Computed values

| formula | system | theory | energy relative to the P63mc structure [meV/atom] |
|---|---|---|---|
| wurtzite ZnS | from an initial WZ structure | PBEsol | 2.16 |